Ce6Fe2Ga (010) surface in C2/m by r2SCAN -> vacuum work function 2.95 eV
Mn3Co in P42/mnm, (100) surface by r2SCAN -> vacuum work function 4.39 eV
C3CuTa2Zr2 (10-10) surface in P6_3/mmc by r2SCAN -> vacuum work function 3.82 eV
Fe8Si (11-23) surface in R-3 by r2SCAN -> vacuum work function 3.86 eV